{"formula": "monoclinic ZrPtS₂Se₂", "sg": "Pm", "case": "ultrathin sheet, 2 layers", "xc": "r²SCAN+D3(BJ)", "remark": "doubtful", "EA [eV]": 5.50}
{"formula": "trigonal scandium copper indium oxide ScCu₂InO₄", "sg": "P3̄m1", "xc": "DFT-PBE", "ΔHf [eV atom⁻¹]": -1.75}